DFT results

Compound & Symmetry & Case & Method & Result \\
\hline
ZrTiC2 & R-3m & - & r2SCAN meta-GGA & calculated band gap 0.0 eV \\
CuGa3P2Se2 & P-4m2 & temperature: 300, bands: hse06, carriers: electrons, doping: 19 & AMSET (r2SCAN's bands fitted to HSE06's, with spin-orbit coupling) & S (AMSET, n$_{e}$ = 10¹⁹ cm⁻³, T = 300 K) -165 μV/K; AMSET power factor at room temperature and optimal electron doping 24.6 μW/(cm K²); AMSET power factor at room temperature and optimal electron doping along the most favourable axis 26.2 μW/(cm K²); best-to-worst-axis S²σ ratio at room temperature from AMSET, at the electron concentration that maximizes the best-axis S²σ 1.2; maximum figure of merit zT under electron doping at room temperature using an assumed lattice thermal conductivity 0.46 \\
tetragonal double perovskite Ba$_{2}$YTaO$_{6}$ & - & (100)-oriented surface & r2SCAN meta-GGA & surface energy σ 1.2 J/m² \\
YIn3S6 & P21/m & - & HSE06 hybrid DFT & calculated direct gap E$_{g}$^dir 2.26 eV \\
YHfN$_{2}$ & R$\bar{3}$m & - & r2SCAN meta-GGA & E$_{form}$ -2.0 eV atom⁻¹ \\
Sc$_{3}$AlN$_{2}$ & P6$_{3}$/mmc & - & Boltzmann equation in r2SCAN & wave-like tunneling fraction of the lattice thermal conductivity at room temperature from the Boltzmann transport equation with r2SCAN 2.00 %; mean relative phonon linewidth at room temperature (r2SCAN) 2.1 % \\
CdIn4P4S & R3m & - & HSE06 hybrid DFT & calculated direct gap E$_{g}$^dir 1.30 eV; calculated fundamental gap including spin–orbit effects 1.26 eV \\
chalcopyrite AgGaS2 & I-42d & - & r2SCAN's bands fitted to HSE06's (with spin-orbit coupling) & HSE06 band gap of the underlying bands, including spin–orbit coupling 2.24 eV \\
La$_{6}$CoSn$_{2}$ & Amm2 & - & r2SCAN meta-GGA & E$_{form}$ -0.5 eV atom⁻¹ \\
Cu$_{2}$CdSiSe$_{2}$S$_{2}$ & C2 & - & r2SCAN meta-GGA & V/N 21 A^3/atom \\
Mn$_{2}$FeGa$_{3}$ & Cmce & - & r2SCAN meta-GGA & bulk elastic modulus 113 GPa \\
CdZnGe$_{2}$P$_{4}$ & I$\bar{4}$ & - & r2SCAN meta-GGA & highest principal lattice thermal conductivity (LTC) at room temperature from an r2SCAN phonon BTE calculation 19.45 W/(m·K); relative increase in r²SCAN κ$_{lat}$ at room temperature on removing phonon-isotope scattering 6.33 % \\